Simulation summary

PET-OMAD-S (machine-learned potential) predicts that a Sn_Ta center in trigonal TaSi2 (tantalum disilicide) [P3212] (1 of 9 replaced) has a substitution energy of 5.0 eV.